Simulation summary

Cr2GeN (P63/mmc) (on the lattice of Ti2GeN) was studied in r2SCAN, where its N(E) within ~0.2 eV of E_F equals 0.441 states/eV per atom, its spin polarisation of the electronic states near the Fermi level equals 14.38 % and its largest local spin magnetic moment μ_spin equals 2.929 μ_B.
Within LDA, Tl6YLu (P4/mmm) is found to have a N(E) within ~0.2 eV of E_F of 0.486 states/eV per atom.